Crystal & Space group & Functional & Bulk modulus B [GPa] \\
\hline
TmTl$_{3}$TeSe$_{5}$ & Cm & r²SCAN+rVV10 & 33 \\
Lu2Si2O7 & C2/m & r2SCAN & 160 \\
potarite (HgPd) & - & r2SCAN & 130 \\
Al$_{3}$Ho & R$\bar{3}$m & PBE & 75 \\